Calculated properties

r2SCAN+rVV10 predicts that LaAgMgGa4 in P4/mmm has a mean atomic volume of 20.9 Å3/atom. optB86b-vdW gives Sr2SSe in P4/mmm a mean atomic volume of 28.8 Å3/atom.